Simulation summary

crystal	symmetry	case	method	result
Zn2GaAl3O8	P1	-	DFT-PBE	calculated largest energy gap near the Fermi level 2.392 eV; calculated E_gap (HOMO-LUMO) 2.392 eV
half-Heusler LiCdAs	F-43m	-	DFT-PBE	lattice parameter along the a axis 6.341 Å; crystallographic density Dx 5.060 g/cm^3; mean nearest-neighbour distance 2.746 Å; minimum atomic pair distance r_min 2.746 Å
ε-Ag₃Sn	Pmmn, #59	(100) slab, d_slab = 4.9 Å	DFT-PBE	mean nearest-neighbour distance 2.983 Å; distance between the top and bottom atomic planes of the slab 2.584 Å; minimum atomic pair distance r_min 2.976 Å
Mg₅Al₃	Amm2, #38	cadmium at the aluminum position (site 2 of 3), substitution level 1/24	DFT-PBE	substitution energy -0.16 eV